DFT results

According to r2SCAN+D3(BJ)-ATM, CsKRbIrH₆ [F4̄3m] (remark: doubtful: the cell and its end members may not have kept one structure) has a mixing energy relative to Cs₂RbIrH₆ and K₂RbIrH₆ in the Fm3̄m structure of 9.278 meV atom⁻¹.